Cu1 Ti1 (P$\bar{6}$m2) by EAM (force field) (remark: doubtful: it relaxed to a cell whose proportions differ from the given one's by over 8%; without LO-TO splitting) -> maximum zone-center phonon frequency (no LO-TO splitting) 282 cm-1
PbZrO3 (P4mm) by PBEsol -> hole effective mass (harmonic mean over directions) 0.550 m_e
Cd5HgS6 (P3m1) by Stillinger-Weber (force field) (remark: without LO-TO splitting) -> maximum zone-center phonon frequency (no LO-TO splitting) 381 cm-1
C3 Si2 Ta1 (P3m1) by PBE -> a-axis length 3.173 angstrom, c-axis length 16.23 angstrom, mass density 6.411 g/cc, average nearest-neighbor distance 1.942 angstrom, minimum first-shell distance around Si 1.907 angstrom, longest center-to-vertex distance in the Si coordination polyhedron 1.952 angstrom
BiGaSe2Te, sheet by PBE -> calculated band gap 0.30 eV
S6 Sn2 Ti1, 2D sheet, +1.5% biaxial strain in its plane by HSE03 -> calculated band gap 1.26 eV
Ge1 Mg1 O2 (P4mm), on the lattice of MgSnO2 by rev-vdW-DF2 -> average nearest-neighbor distance 2.023 angstrom, average Ge-site bond length (4 nearest neighbors) 2.137 angstrom
Al6 Nb1 Ta1 (P4/mmm) by PBEsol -> calculated band gap 0.00 eV
Cd1 Hg1 Ni4 O8 (F$\bar{4}$3m) by PBE -> N(E) within ~0.4 eV of E$_{F}$ 0.517 states/eV per atom, electron spin polarization in an energy window around E$_{F}$ 73.63 %, maximum site-projected spin moment 0.733 μ_B
Al1 In2 N4 Sc1 (Pm), on the lattice of In2GaAlN4 by PBEsol -> minimum optical phonon frequency ω$_{min}$ at the Γ point (imaginary modes negative) 86.90 cm-1
Ge2 Si1 Sn1 (P$\bar{4}$m2) by PBEsol -> heat of formation 0.06 eV per atom
In2PAs (P-4m2), +2% biaxial strain in the (100) plane, other dimensions held by PET-OMat-S (machine-learned potential) -> strain energy 8.525 meV per atom, mean in-plane stress σ$_{∥}$ (positive = tensile) 2.317 GPa
Mg3 O4 Zn1 (Cmmm) by revPBE+U+D3(BJ)-ATM -> calculated smallest valence-to-conduction band gap at the same k-point 3.829 eV
Bi1 K2 O6 Ta1 (P4/mmm) by PET-OMat-S (machine-learned potential) -> volume 14.3 Å^3/atom
Mo2 S1 Se3 (P$\bar{6}$m2), -1.5% biaxial strain in the (0001) plane by PBE+D3(BJ) -> a-axis length 3.196 angstrom, c-axis length 25.28 angstrom, mass density 6.844 g/cc, average nearest-neighbor distance 2.477 angstrom, minimum first-shell distance around Se 2.513 angstrom, longest center-to-vertex distance in the Se coordination polyhedron 2.520 angstrom
Nb2 S3 Se1 (P3m1) by PBE+D3(BJ) -> volume 19.3 Å^3/atom
Ge1 Ir1 Pt1 Si1 (Pm), +3% biaxial strain in the (001) plane, other dimensions held by LAK -> N(E) within ~0.2 eV of E$_{F}$ 0.157 states/eV per atom
NaLiCl2 (P4/mmm) by PBE -> mass density 2.063 g/cc, average nearest-neighbor distance 2.726 angstrom, a-axis length 3.858 angstrom, c-axis length 5.452 angstrom, average Li-site bond length (6 nearest neighbors) 2.727 angstrom
Al1 B1 Ba1 F2 O3 (P$\bar{6}$2c), +0.75% uniaxial strain along [0001] by r2SCAN (remark: doubtful) -> hole effective mass (harmonic mean over directions) 4.735 m_e
N2 Ti1 Zr1 (P4/mmm), +1% biaxial strain in the (110) plane by SCAN -> N(E) within ~0.2 eV of E$_{F}$ 0.408 states/eV per atom, Fermi-surface average of v$_{F}$ 7.460 10⁵ m/s
Co2 Li1 Na1 O4 (Pmm2) by PBE (remark: doubtful) -> N(E) within ~0.2 eV of E$_{F}$ 0.389 states/eV per atom
Ba2 O4 Pb1 (Pbam), on the lattice of Sr2PbO4 by HSE06@PBE -> calculated smallest valence-to-conduction band gap at the same k-point 3.269 eV
Cd1 S2 Zn1 (P3m1), +1.5% uniaxial strain along [1-100], other dimensions held by Stillinger-Weber (force field) -> strain energy 2.132 meV per atom, σ (uniaxial, tension positive) 2.039 GPa
half-Heusler ScNiBi (F-43m) by PBEsol -> calculated band gap 0.18 eV